crystal & case & theory & remark & Mo 3d5/2 core-electron binding energy (CEBE) from EF on a scale anchored to one measured line [eV] & Mo 3d5/2 chemical shift referenced to the substrate's own Mo 3d5/2 line [eV] \\
\hline
Mo(110) with one threefold-site O atom per two top-layer Mo atoms (2×1 periodicity) & surface Mo atom (bonded to 2 O and 10 Mo, and to O of the adsorbate; 1.1 Å below the adsorbate-free surface's top heavy atom) beside the adsorbed product of the step H2O → OH* + H* (H2O dissociates at a bond to H), θ = 0.89 nm⁻² & RPBE ΔSCF on r²SCAN+rVV10 geometries & the product may have lower forms & 228.35 & 0.46 \\